First-principles data

| Crystal | Symmetry | Case | Method | Remark | Result |
|---|---|---|---|---|---|
| wurtzite GaN | #186 | Sc_Ga–Va_Ga, in its lowest form at each charge | HSE | the spin is unsure; not checked against measurements | (0/1−) acceptor level above the valence band 1.33 eV; shift per unit pressure of the (0/-1) defect level measured from the valence band edge, ET − EV -4 meV/GPa; pressure coefficient of the depth of the (0/-1) charge transition level below the conduction band edge 42 meV/GPa |
| HfO2 | Pca21 | Ti on Hf's site next to interstitial H, in its lowest form at each charge | DD-r2SCAN | not checked against measurements | (0/2−) transition level above the valence band 4.75 eV; shift per unit pressure of the (0/-2) defect level measured from the valence band edge, ET − EV 11 meV/GPa; pressure coefficient of the depth of the (0/-2) charge transition level below the conduction band edge 0 meV/GPa |